We ran transition-state theory on HSE06-D3(BJ)//r2SCAN+rVV10 with a CCSD(T) cluster correction on the etch step (*N)3SiF + HCl(g) → (*N)2SiClF + *NH (HCl breaking the Si-N back bond) on amorphous Si3N4 with 4.3 NH2 and 4.3 NH per nm² (at the Si that starts bonded to F at 1.61, N at 1.74, N at 1.74 and N at 1.75 Å, whose 1.74 Å bond breaks, 1.16 nm² cell) (remark: r2SCAN+rVV10 missed its lab check on barriers; a higher saddle may lie on the way; its edge-sharing tetrahedra may be unusually reactive; one patch of a glass that a learned potential made; one site of one small amorphous model; the saddle covers only a later part of the step; the surface is metastable, as it has a lower form) and found that its log₁₀[r(1 Torr, 250 °C)/s⁻¹] for reaction from the gas phase (r per free site) is -13.0 and its log₁₀[r(1 Torr, 600 °C)/s⁻¹] for reaction from the gas phase (r per free site) is -6.9.
We ran transition-state theory on RPBE//r2SCAN+rVV10 on the etch step (*O)2SiF2 + HCl(g) → (*O)SiClF2 + *OH (HCl breaking the Si-O back bond; once the site has reacted with 2 HF) on α-quartz SiO₂(0001) with a bare, siloxane-reconstructed surface (cell area 1.44 nm²) (remark: r2SCAN+rVV10 missed its lab check on barriers) and found that its log₁₀[r(1 Torr, 25 °C)/s⁻¹] for reaction from the gas phase (r per free site) is -22.4, its log₁₀[r(1 Torr, 250 °C)/s⁻¹] for reaction from the gas phase (r per free site) is -11.9 and its log₁₀[r(1 Torr, 600 °C)/s⁻¹] for reaction from the gas phase (r per free site) is -6.1.
When the etch step Cl2(g) → Cl (on a further Si) + Cl (on a further Si), with the surface's Si-Si and Si-Si parted, and Si-H formed (the first reaction of Cl2 near the Si-Si back bond of (*Si)2SiCl2; once the site has reacted with 1 HCl) on Si(111), with one H on each top Si atom (1.15 nm² cell) is calculated with transition-state theory on rev-vdW-DF2//r2SCAN+rVV10 (remark: r2SCAN+rVV10 missed its lab check on barriers; another bond may react more easily), the log10 of the rate of passing over the activation barrier in s⁻¹ per available site, gas reactant at 1 Torr, 25 °C is -1.7, the log10 of the rate of passing over the activation barrier in s⁻¹ per available site, gas reactant at 1 Torr, 250 °C is 0.4, the log10 of the rate of passing over the activation barrier in s⁻¹ per available site, gas reactant at 1 Torr, 600 °C is 1.7, the log10 k (k in s⁻¹) at 25 °C, starting from the adsorbed state is 4.1, the log10 k (k in s⁻¹) at 250 °C, starting from the adsorbed state is 7.9 and the log10 k (k in s⁻¹) at 600 °C, starting from the adsorbed state is 9.9.
When the etch step (*Ge)SiBr3 + H2O(g) → *GeH + SiBr3(OH)(g) (H2O breaking the last Si-Ge back bond) on Ge(111) with a monolayer of H (one on each outermost Ge atom) (cell area 1.25 nm²) is calculated with transition-state theory on HSE06-D3(BJ)//r2SCAN+rVV10 (remark: r2SCAN+rVV10 missed its lab check on barriers), the log₁₀[r(1 Torr, 25 °C)/s⁻¹] for reaction from the gas phase (r per free site) is -25.4, the log₁₀[r(1 Torr, 250 °C)/s⁻¹] for reaction from the gas phase (r per free site) is -13.7, the log₁₀[r(1 Torr, 600 °C)/s⁻¹] for reaction from the gas phase (r per free site) is -7.4, the log₁₀ of the surface reaction rate constant k (s⁻¹) from the adsorbed state at 25 °C is -20.0 and the log₁₀ of the surface reaction rate constant k (s⁻¹) from the adsorbed state at 250 °C is -7.3.